learned potential, on a structure that it relaxed and DFT didn't predicts that a (010) slab of ordered CdSn0.5Ge0.5N2 (Pc) (slab: large) has a MLIP adsorption energy of O (MLIP-relaxed structure, no DFT relaxation) of 2.14 eV, a MLIP adsorption energy of S (MLIP-relaxed structure, no DFT relaxation) of -0.50 eV and a ΔE_O* − ΔE_S* (ML potential, geometry relaxed by the same potential and not by DFT) of 2.64 eV.
learned potential, on a structure that it relaxed and DFT didn't predicts that a (001) slab of N8Na2Ta5 (P2/m) has a MLIP adsorption energy of O (MLIP-relaxed structure, no DFT relaxation) of -0.19 eV.
learned potential, on a structure that it relaxed and DFT didn't predicts that a (001) slab of Cd4NiTi4 (I4/mmm) (slab: large) has a MLIP adsorption energy of O (MLIP-relaxed structure, no DFT relaxation) of 0.73 eV.
learned potential, on a structure that it relaxed and DFT didn't predicts that a (0001) slab of AgCuPd2 (R-3m) has a MLIP adsorption energy of O (MLIP-relaxed structure, no DFT relaxation) of 1.71 eV, an E_ads of OH (MLIP energy and geometry, no DFT relaxation) of 0.86 eV and a MLIP adsorption energy of O relative to that of OH (MLIP-relaxed structure, no DFT relaxation) of 0.85 eV.
learned potential, on a structure that it relaxed and DFT didn't predicts that the (10-10) surface of Pt6Pb2Si (P-62m) (slab: large) has a MLIP adsorption energy of O (MLIP-relaxed structure, no DFT relaxation) of 1.62 eV, an E_ads of OH (MLIP energy and geometry, no DFT relaxation) of 0.43 eV and a MLIP adsorption energy of O relative to that of OH (MLIP-relaxed structure, no DFT relaxation) of 1.18 eV.
learned potential, on a structure that it relaxed and DFT didn't predicts that a (110) slab of AgTiV5W3 (P4/nmm) (slab: large) has a MLIP adsorption energy of O (MLIP-relaxed structure, no DFT relaxation) of -2.27 eV.
learned potential, on a structure that it relaxed and DFT didn't predicts that a (10-11) slab of Ge8Mn9Pd10 (R3m) (slab: large) has a MLIP adsorption energy of O (MLIP-relaxed structure, no DFT relaxation) of -0.54 eV.
learned potential, on a structure that it relaxed and DFT didn't predicts that a (010) slab of Hg3PrTe (Cmcm) (slab: large) has a MLIP adsorption energy of O (MLIP-relaxed structure, no DFT relaxation) of 2.88 eV, an E_ads of OOH (MLIP energy and geometry, no DFT relaxation) of 4.81 eV and a MLIP adsorption energy of O relative to that of OOH (MLIP-relaxed structure, no DFT relaxation) of -1.93 eV.
learned potential, on a structure that it relaxed and DFT didn't predicts that a (001) slab of NScTa (P4/nmm) (slab: large) has a MLIP adsorption energy of O (MLIP-relaxed structure, no DFT relaxation) of -0.94 eV.
learned potential, on a structure that it relaxed and DFT didn't gives a (001) slab of BFe4Pd5 (P1) a MLIP adsorption energy of O (MLIP-relaxed structure, no DFT relaxation) of 0.61 eV.
learned potential, on a structure that it relaxed and DFT didn't gives the (110) surface of half-Heusler MnNiSb (F-43m) a MLIP adsorption energy of O (MLIP-relaxed structure, no DFT relaxation) of -0.15 eV.
learned potential, on a structure that it relaxed and DFT didn't gives the (0001) surface of Pt3CuAg2 (P-31m) a MLIP adsorption energy of O (MLIP-relaxed structure, no DFT relaxation) of 1.78 eV, an E_ads of OH (MLIP energy and geometry, no DFT relaxation) of 0.81 eV and a MLIP adsorption energy of O relative to that of OH (MLIP-relaxed structure, no DFT relaxation) of 0.97 eV.
learned potential, on a structure that it relaxed and DFT didn't gives a (0001) slab of CsMo6N36Si18Ta3 (P-6m2) (slab: large) a MLIP adsorption energy of O (MLIP-relaxed structure, no DFT relaxation) of 2.25 eV.
learned potential, on a structure that it relaxed and DFT didn't predicts that a (110) slab of Ag2Al6Au2Cu6Ni3 (I4/mmm) (slab: large) has a MLIP adsorption energy of O (MLIP-relaxed structure, no DFT relaxation) of -0.61 eV.
learned potential, on a structure that it relaxed and DFT didn't gives a (0001) slab of PtTe (R-3m) (slab: large) a MLIP adsorption energy of O (MLIP-relaxed structure, no DFT relaxation) of 2.42 eV, an E_ads of OH (MLIP energy and geometry, no DFT relaxation) of 1.00 eV and an E_ads of CH3 (MLIP energy and geometry, no DFT relaxation) of 0.97 eV.
learned potential, on a structure that it relaxed and DFT didn't predicts that a (0001) slab of Cu8Ni10O (P-3m1) (slab: large) has a MLIP adsorption energy of O (MLIP-relaxed structure, no DFT relaxation) of 2.46 eV, an E_ads of OH (MLIP energy and geometry, no DFT relaxation) of 0.65 eV and a MLIP adsorption energy of O relative to that of OH (MLIP-relaxed structure, no DFT relaxation) of 1.80 eV.